r2SCAN gives an O atom (bonded to 2 In and 1 Zn; 3.84 Å from the defect) at interstitial H (charge +1; as a hydroxyl; nearest metals In at 2.6 Å, In at 2.7 Å, In at 3.0 Å, In at 3.1 Å and In at 3.1 Å) in amorphous InZnO_x (In/Zn = 2/1) (remark: not checked against measurements; a learned potential made the glass; includes a lasting rearrangement of the glass; without the cell's charged background, about 0.2 eV higher per unit of positive charge; with the core hole its sign may differ) an O 1s binding energy shift in the initial-state approximation, relative to the O mean in the pristine film of -0.63 eV and an initial-state oxygen 1s core-electron binding energy minus that of the same atom without the defect of 0.34 eV.

r2SCAN predicts that an O atom (bonded to 2 Ga and 2 Zn; 3.57 Å from the defect) at an O vacancy (charge +2; the missing O was bonded to 2 Ga and 2 Zn; nearest metals Ga at 2.1 Å, Ga at 2.3 Å, Zn at 2.4 Å, Zn at 2.7 Å and Ga at 3.6 Å) in amorphous Ga-Zn oxide (Ga:Zn = 2:1) (remark: not checked against measurements; a learned potential made the glass; without the cell's charged background, about 0.2 eV higher per unit of positive charge; with the core hole its sign may differ) has an O 1s binding energy shift in the initial-state approximation, relative to the O mean in the pristine film of 0.28 eV and an initial-state oxygen 1s core-electron binding energy minus that of the same atom without the defect of 0.22 eV.

r2SCAN predicts that an O atom (bonded to 4 Zn; 3.28 Å from the defect) at an O vacancy (charge 0; the missing O was bonded to 2 Ga and 1 Zn; nearest metals Ga at 1.5 Å, Ga at 1.5 Å, Zn at 2.1 Å, Zn at 3.0 Å and Zn at 3.4 Å) in amorphous GaZnO_x (Ga/Zn = 1/5) (remark: not checked against measurements; a learned potential made the glass; with the core hole its sign may differ) has an O 1s binding energy shift in the initial-state approximation, relative to the O mean in the pristine film of 0.43 eV and an initial-state oxygen 1s core-electron binding energy minus that of the same atom without the defect of 0.14 eV.